Computed values

[r2SCAN+rVV10//rev-vdW-DF2] the reaction COOH* → CO2* + H* on Rh(100) (remark: not checked against measurements): reaction energy for separately adsorbed reactants and products = 0.01 eV
[HSE06-D3(BJ)//r2SCAN+rVV10 with a ωB97M-V cluster correction] amorphous SiO2 with 4.1 OH per nm², reaction O-H* + O-InEt2* → (O)2InEt* + C2H6 (later ligand exchange; following O-H* + InEt3 → O-InEt2* + C2H6; the grafted In is bonded to one O and one OH of the surface), 1.45 nm² cell (remark: not checked against measurements; one patch of a glass that a learned potential made): energy of the separated products relative to the initial state = 0.06 eV, ΔE_r to the adsorbed state, before desorption = -0.22 eV, volatile by-product desorption energy = 0.29 eV
[r2SCAN+rVV10//rev-vdW-DF2] O3* dissociation into O2* + O* on the Ir(111) surface at an acac coverage of 1.9 nm⁻², 1.61 nm² cell, acac: acetylacetonate (remark: not checked against measurements; an adsorbed state may be short-lived; it may split as it lands): reaction energy for separately adsorbed reactants and products = -2.46 eV
[r2SCAN+rVV10//rev-vdW-DF2] reaction Al(C2H5)(dmap)* → Al(C2H5)* + dmap* on Al-terminated NiAl(100), dmap: 1-dimethylamino-2-propoxide (remark: this method puts whole depositions too far uphill): reaction energy for separately adsorbed reactants and products = -0.29 eV